First-principles data

When BaCa2PN in P6_3/mmc is calculated with r2SCAN meta-GGA, the magnetization M is 0.00 μB per atom.